Simulation summary

[PBE+U] zinc chromium fluoride (ZnCrF5) (C2/c, No. 15): formation energy per atom = -2.82 eV per atom
[PBE] HfZrO4 (I41/a) (remark: doubtful: it includes the strain energy of another functional's geometry): formation energy per atom = -3.48 eV per atom